| crystal | symmetry | system | theory | remark | density of states within about 0.4 eV of the Fermi energy [states/eV per atom] |
|---|---|---|---|---|---|
| Pb3CdSn2S6 | Cmmm, #65 | ε_biax = +1.5% in the (100) plane, all other strains zero | DFT (PBEsol) | doubtful: the average over energy may be far from the value at the Fermi level itself, and can even change the other way | 0.053 |